r²SCAN predicts that RaSbO3 [Fm-3m] (remark: without LO-TO splitting) has an ω_max(Γ) of 587 cm-1.
r²SCAN+rVV10 predicts that Sr3Hg6Cd5Te2 [R-3m] has a decomposition energy ΔE_d (compound minus competing phases) of 43 meV per atom and a cohesive energy per atom of 1.97 eV atom⁻¹.
r²SCAN predicts that YbClF [P4/nmm] has an atomic volume of 17.2 Å^3/atom.
r²SCAN gives Sm4O4Se3 [Amm2] a low-frequency dielectric constant of 21.7.
r²SCAN+rVV10 gives KN3 (potassium azide) [C2/m] an enthalpy of formation of -0.22 eV atom⁻¹. Experimentally, KN3 (I4/mcm) has a formation enthalpy of -1.4 kJ/mol (298 K).
GGA-PBE gives RuPdB2 [P-6m2] a ρ of 8.96 g/cm³, a decomposition energy ΔE_d (compound minus competing phases) of 139 meV per atom, a cohesive energy per atom of 5.91 eV atom⁻¹ and a DOS at the Fermi level of 0.16 per eV per atom.
r²SCAN predicts that SnIrNaH6 [F-43m] has an atomic volume of 10.9 Å^3/atom.
a calculation of effective masses (r²SCAN on HSE06's structure, without spin-orbit coupling) gives cubic double perovskite BYNO a r2SCAN-calculated average m_h* of 2.19 m0, an electron DOS mass of 5.34 m0, a smallest principal value of the conduction-band effective mass tensor of 0.76 m0, a largest principal value of the conduction-band effective mass tensor of 0.76 m0, an interband spacing to the next-higher band at the electron band edge of 0.00 eV and a density of states effective mass of holes m_dh of 7.16 m0.
r²SCAN gives Zn4MgAs3Br [P63mc] an enthalpy of formation of -0.39 eV atom⁻¹.
HSE gives α-MgH2 [P42/mnm] a calculated minimum direct energy gap of 5.80 eV.
HSE06+D3 gives LiSbTe2 [R-3m] a calculated minimum direct energy gap of 1.07 eV, a ρ of 6.16 g/cm³ and a decomposition energy ΔE_d (compound minus competing phases) of 17 meV per atom.
r²SCAN gives BeH (beryllium monohydride) [C2/m] a ρ of 1.09 g/cm³, a cohesive energy per atom of 2.94 eV atom⁻¹ and a DOS at the Fermi level of 0.074 per eV per atom.
r²SCAN, of the electrons alone gives HgNb2O6 [C2/m] a birefringence δ of 0.092 and a refraction index of 2.191.
r²SCAN predicts that Ni3YKAs3O [P4/nmm] has a spin polarization P of the electric current (P < 0 for minority spin) of 0.0 %, a minimum plasma frequency over all directions of 0.17 eV, a highest Drude plasma frequency along any direction of 5.30 eV, a ρλ of 14.1 10⁻¹⁶ Ω m², a ρ_0λ along the optimal transport axis of 9.4 10⁻¹⁶ Ω m² and a square root of the Fermi-surface average of v_F² of 5.32 10⁵ m/s.
r²SCAN gives In3Cu2 [P-3m1] a magnetic moment of 0.00 μB/atom.
GGA-PBE predicts that In2Ni3Se2 [R-3m] (compare: mixture) has an equilibrium volume V_0 (GGA-PBE) of 17.67 Å^3/atom and an energy of formation calculated with the PBE functional of -0.315 eV atom⁻¹.